Within binary-encounter-Bethe (BEB) theory on G0W0 levels//ωB97X-D3(BJ), gaseous TiEtCl (name: chloro(ethyl)titanium) (remark: not checked against measurements) is found to have a maximum of the total ionization cross section σ_ion(E) for electron collisions of 14.3 Å² and an electron impact energy at maximum σ_ion of 70 eV.
Within optB88-vdW//rev-vdW-DF2, the elementary step CH3CH(CH3)OH* → CH3C(CH3)OH* + H* on PF3-covered Ir(111) with 2.9 preadsorbed PF3 per nm² (slab area 1.03 × 10⁻¹⁴ cm² per cell) (remark: the same calculation in rev-vdW-DF2 missed its lab check on clean surfaces' barriers; any barrier to entering the layer is left out) is found to have an apparent activation energy relative to the gas-phase reactant of -0.29 eV.